a-InGaZnO4 model prepared by cooling at 3 K/ps, Zn atom (neighbours O at 1.90, 1.93 and 1.96 Å; H at 1.73 Å; nearest metal In at 3.04 Å; 1.73 Å from the defect) at interstitial H (charge -1; as H on metal; nearest metals Zn at 1.7 Å, In at 1.8 Å, In at 2.8 Å, Ga at 3.3 Å and Zn at 3.5 Å) by DFT (r2SCAN) (remark: such values missed their lab check; a learned potential made the glass; usually not the lowest form at this charge; the sign means little, as η is near 1) => C_Q (e²qQ/h) of ⁶⁷Zn 22.5 MHz, asymmetry η_Q of the quadrupole coupling tensor 0.88